Formula	Space group	Functional	Result
Sn2MoTi5	P-4m2	PBEsol	mass density 6.98 g/cm^3; energy relative to the most stable decomposition products 54 meV per atom; N(E_F) 1.75 per eV per atom
InFeO3	Pnma	r2SCAN	maximal altermagnetic spin-splitting energy 0.17 eV; average altermagnetic spin splitting 0.024 eV; E(lowest non-altermagnetic order) − E(lowest altermagnetic order) 25.5 meV per magnetic atom